According to HSE06, MnNiF6 (Fm-3m) has a theoretical least direct gap of 4.39 eV and a density of 3.48 g/cm³.

At the r2SCAN level, InNi4Co (F-43m) shows a volume of 12 Å³ per atom.